Simulation summary

HISS run on an O vacancy with added NH near the interface of amorphous Al2O3 on amorphous SiO2, 1.2 Å into the amorphous Al2O3 from interface 1 (remark: one site in one model; the passivant doesn't stay bonded at the defect; the same calculation in HSE06 missed its lab check) finished: +2/0 trap level above the valence band edge of amorphous Al2O3 = 1.86 eV